Crystal & Symmetry & Method & Density-of-states mass of the electrons [mₑ] & Electron mass in the lightest direction [mₑ] & Electron mass in the heaviest direction [mₑ] & Electrons' distance to the next band at their edge [eV] & Density-of-states mass of the holes [mₑ] & Hole mass in the lightest direction [mₑ] \\
\hline
Cs2Hg3Sn2S8 & P-1, no. 2 & r²SCAN+rVV10 & 0.34 & 0.23 & 0.52 & 0.71 & 2.30 & 0.72 \\
BaSnS2 & P2_1/c, no. 14 & r²SCAN+rVV10 & 2.36 & 0.22 & 1.70 & 0.25 & 1.67 & 0.62 \\